| crystal | space group | method | result |
|---|---|---|---|
| trigonal RuPdSrO6 | P312, No. 149 | r2SCAN meta-GGA | reflectance (450 nm) 25 %; reflectance (550 nm) 25 %; reflectance (633 nm) 30 %; reflectance (650 nm) 31 % |
| orthorhombic Zn4PtPd2 | Cmmm, No. 65 | r2SCAN meta-GGA | elastic constant (C44) 18.7 GPa; elastic constant (C55) 55.0 GPa; elastic constant (C66) 75.6 GPa |